{"formula": "Ba2Au5Ga", "sg": "I4mm", "xc": "optB88-vdW", "DOS near E_F (about ±0.2 eV) [states/eV per atom]": 0.380}